wurtzite AlN in P63mc, -2.4% biaxial strain in the (10-10) plane, other dimensions held by r2SCAN+D3(BJ) => conduction-band effective mass 0.33 m_0